Computed values

## the reaction 3 MoO2I2(g) + 4 CO(g) → Mo(s) + 2 MoOI3(g) + 4 CO2(g)
ωB97M-V with measured sublimation enthalpies results
remark: this method missed its lab check
ΔrH(298 K): -3.82 eV

## reaction Ru(CH2CHCHCH2)(PhEt)(g) + 12 O2(g) → Ru(s) + 12 CO2(g) + 8 H2(g), PhEt: ethylbenzene
ωB97M(2) with measured sublimation enthalpies results
remark: the same calculation in ωB97M-V missed its lab check
ΔrH(298 K): -49.69 eV